1. Ru2TaIn in Fm-3m, no. 225: r²SCAN magnetic moment per atom 0.0 μ_B/atom
2. Pb(CO3)2 in I-42d, no. 122: r²SCAN magnetic moment per atom 0.0 μ_B/atom
3. TaTe2 in R-3c, no. 167: optB86b-vdW magnetic moment per atom 0.0 μ_B/atom
4. InAlGeO5 in Pbam, no. 55: r²SCAN magnetic moment per atom 0.0 μ_B/atom
5. Ga2SeS in P63mc, no. 186: r²SCAN magnetic moment per atom 0.0 μ_B/atom
6. KB4N4 in R-3m, no. 166: r²SCAN+rVV10 magnetic moment per atom 0.0 μ_B/atom
7. Pd2Al2Ge in P-3m1, no. 164: r²SCAN magnetic moment per atom 0.0 μ_B/atom
8. AlCrMoO6 in P42nm, no. 102: r²SCAN+U magnetic moment per atom 0.0 μ_B/atom
9. RaBaPt in P3m1, no. 156: r²SCAN+rVV10 magnetic moment per atom 0.0 μ_B/atom
10. Tl2NbSe2 in R3m, no. 160: r²SCAN+rVV10 magnetic moment per atom 0.0 μ_B/atom
11. CsCuThSe3 in Cmcm, no. 63: HSE magnetic moment per atom 0.0 μ_B/atom
12. NaCo3Se3 in P63/m, no. 176: r²SCAN magnetic moment per atom 0.0 μ_B/atom
13. HgZn3S4 in P-43m, no. 215: r²SCAN+rVV10 magnetic moment per atom 0.0 μ_B/atom
14. NaW3C2N2 in P-3m1: r²SCAN (remark: the magnetic order is undecided) magnetic moment per atom 0.0 μ_B/atom
15. CsZr6GaSi9Te2 in P-4m2: r²SCAN+rVV10 magnetic moment per atom 0.0 μ_B/atom
16. NbSe2I2 in C2/m, no. 12: r²SCAN+rVV10 magnetic moment per atom 0.0 μ_B/atom